{"formula": "Li4SiO4", "sg": "#63", "case": "on the lattice of Li4GeO4", "xc": "PBE0@PBE", "calculated band gap [eV]": 7.59}
{"formula": "LiLaTi2O6", "sg": "Pmm2", "xc": "DFT-r2SCAN", "calculated band gap [eV]": 2.62}
{"formula": "TaP2SbO10", "sg": "#99", "xc": "DFT-PBEsol", "calculated band gap [eV]": 0.00}
{"formula": "AlBiO3", "sg": "#161", "case": "on the lattice of BiFeO3", "xc": "rSCAN", "calculated band gap [eV]": 3.38}